Calculations on UWB₂ in Pnma, No. 62 with r2SCAN yield a volumetric mass density of 14.17 g cm⁻³, a decomposition energy (negative if stable) of 106 meV atom⁻¹, a cohesion energy of 6.80 eV atom⁻¹ and a N(EF) of 0.69 per eV per atom. With r2SCAN, we obtain for Pd₃PtAl₃Si in R3, No. 146 a volumetric mass density of 9.07 g cm⁻³, a decomposition energy (negative if stable) of 17 meV atom⁻¹, a cohesion energy of 5.05 eV atom⁻¹ and a N(EF) of 0.22 per eV per atom.